First-principles data

Q: What does r²SCAN give for tetragonal YFe2Al2C (space group P4/mmm)?
A: The relative change in magnetic moment per unit volumetric strain, (dM/M)/(dV/V) is 1.68 and the hydrostatic bulk modulus is 124 GPa.

Task: estimate the r²SCAN result for cubic Ni7Rh (space group Fm-3m).
Answer: relative change in magnetic moment per unit volumetric strain, (dM/M)/(dV/V) 0.86 and hydrostatic bulk modulus 219 GPa

Q: What does r²SCAN give for trigonal Ba3Ga2NbO9 (space group P-3m1)?
A: The relative change in magnetic moment per unit volumetric strain, (dM/M)/(dV/V) is 0.24 and the hydrostatic bulk modulus is 160 GPa.

Q: What does r²SCAN give for hexagonal Zr2VB6 (space group P6/mmm)?
A: The relative change in magnetic moment per unit volumetric strain, (dM/M)/(dV/V) is 2.63 and the hydrostatic bulk modulus is 241 GPa.